Neutral Va$_\text{Si}$ (site 3 of 7) in VW$_4$Ge$_3$Si$_7$ (Cm, no. 8) (30-atom host supercell) was studied in GGA-PBEsol, where its density of states N(E) averaged over approximately E$_F$ ± 0.4 eV equals 0.391 states/eV per atom.
Within PBE+D3(BJ), an ultrathin sheet of BiSb$_3$S$_3$Te$_3$ (Cm, no. 8) (2L) is found to have a cleavage energy E$_{cl}$ of 0.50 J/m².